DFT results

When ILiO₆Ti₂ (No. 146) is calculated with HSE06, the softest optical mode frequency at q = 0 (negative if unstable) is -88.92 cm-1.
We ran PBEsol on AsIn₃P₂ (No. 12) and found that its softest optical mode frequency at q = 0 (negative if unstable) is 39.29 cm-1, its directionally averaged lattice thermal conductivity κL at room temperature is 14.42 W/(m·K) and its direction-averaged lattice contribution to the thermal conductivity at room temperature with every element isotopically pure is 14.44 W/(m·K).
When Al₂CTe (No. 122) is calculated with DD-r²SCANH, the calculated band-gap energy is 1.6 eV.
When Au₃BaSi (No. 107) is calculated with r2SCAN, the volume is 23 Å3/atom.
We ran rev-vdW-DF2 on Ag₃Na₃Sb₂ (No. 166) (remark: doubtful: the gap is so narrow that the bands may be inverted) and found that its directionally averaged hole effective mass (harmonic mean) is 0.240 m₀.
When MgHgS2 (R3m) is calculated with PBEsol (remark: doubtful), the low-frequency dielectric constant is 12.
We ran PBEsol on LiNbPtZn (No. 216) and found that its volume is 14 Å3/atom.
When Mg₄OSe₃ (No. 221) is calculated with r2SCAN, the volume is 18 Å3/atom.
When Cd6SSe2Te3 (Pm) is calculated with BEEF-vdW, the calculated minimum direct band gap is 0.478 eV.
When BLiMgN₂ (No. 119) is calculated with RPA@r²SCAN, the formation energy from the elements is -1.0 eV per atom.
We ran r2SCAN on Heusler Co₂FeIn and found that its softest optical mode frequency at q = 0 (negative if unstable) is 184.9 cm-1.
When Cu2SnBr6 (R-3) (at 4 GPa) is calculated with HSE06+D3 (remark: without LO-TO splitting), the highest Γ-point phonon frequency is 227 cm-1.
When Mg3S2Se (R3m) is calculated with LDA (remark: doubtful: the cell isn't fully relaxed), the calculated minimum direct band gap is 2.493 eV.
When Ag₂CuGd₃O₆ (No. 12) is calculated with DD-RSH-CAM, the calculated band-gap energy is 4.4 eV.
When GeSc₂Te (No. 160) is calculated with HSE06, the calculated band-gap energy is 0.0 eV.
We ran optB88-vdW on Ba3Sr3Te2Se4 (C2) (remark: doubtful) and found that its average electron effective mass is 0.37 m₀.